Calculated properties

parallel-plate capacitor of wurtzite-type Al0.67Sc0.33N(0001) with both Pt(111) plates grounded, 8 cation planes thick, ordered alloy with zigzag chains of the rarer cation, fcc Pt strained to fit the film, abrupt single-domain model, with Ru in place of the metal of the electrode's first plane at its top interface, polarized away from the top interface, planes counted from the interface that the polarization points away from | r²SCAN+rVV10 (remark: not checked against measurements; an electrode reconstructed) | LDOS at E_F (cation plane 7) 0.0077 per eV per cation | LDOS at E_F (cation plane 8) 0.015 per eV per cation
shorted thin-film capacitor of wurtzite-structured Al0.86B0.14N(0001) with N-terminated TaN(111) as top and bottom electrodes, N = 8 cation planes, ordered alloy, minority cation in zigzag chains, rock-salt TaN strained to the film, single domain, planes counted from the interface the polarization is directed away from | r²SCAN+rVV10 (remark: not checked against measurements; an electrode reconstructed; an interface reacted) | LDOS at E_F (cation plane 7) 0.00097 per eV per cation | LDOS at E_F (cation plane 8) 0.0044 per eV per cation